DFT results

r²SCAN gives CaAg4P2 [P42/mnm] a unit-cell parameter a of 7.921 Å, a c-axis lattice parameter of 4.165 Å, a mass density of 6.780 g/cc, a ⟨dNN⟩ of 2.628 Å and a shortest interatomic distance d_min of 2.539 Å. PBEsol gives a substitutional Fe impurity at the Pt site (next to 3 Pt and 3 Te) in mitrofanovite Pt3Te4 [R-3m] (1 out of 12) a substitution energy E_sub of 1.2 eV. HISS gives the TiSnS4(001) surface [P21/c] (6.1 Å slab) (remark: doubtful: it includes the strain energy of another functional's geometry) a surface energy per unit area of -0.3 J m-2. rVV10 predicts that a neutral Zr vacancy (next to 6 Se) in ZrPtSe2Te2 [P3m1] (36-atom simulation cell, with respect to the elemental phases) has a formation energy E_f of 5.4 eV. r²SCAN gives a substitutional Mg impurity at the Ag site (next to 10 Ag and 2 Al) in Ag2Al [P2/m] (1 out of 16) a unit-cell parameter a of 4.976 Å, a b-axis length of 2.878 Å, a c-axis lattice parameter of 7.132 Å, an average nearest-neighbor distance at the 12-coordinate dopant site of 2.876 Å and a ΔV/V (per-atom volumes) of 0.144 %. PBEsol+DMFT gives Cu substituting for Ti in TiO2-II [Pbcn] (6.25% Cu) a long-time d-shell moment in the paramagnet (maximum over sites) of 0.466 μ_B and a largest instantaneous d-electron local moment of 1.002 μ_B. PBEsol gives a substitutional Cr impurity at the Y site in rocksalt yttrium mononitride (1 out of 16) (remark: doubtful: the moment doesn't fit the electron count, so bands are partly filled on this k-mesh) a M_tot per cell of 2.797 μ_B and a highest spin moment of any atom of 2.398 μ_B. r²SCAN gives a substitutional N impurity at the S site (site 3 of 3) in CdZn3S3Te [Cm] (1 out of 12) a unit-cell parameter a of 14.96 Å, a b-axis length of 3.831 Å, a c-axis lattice parameter of 7.000 Å, an average nearest-neighbor distance at the 4-coordinate dopant site of 1.981 Å and a ΔV/V (per-atom volumes) of -3.429 %.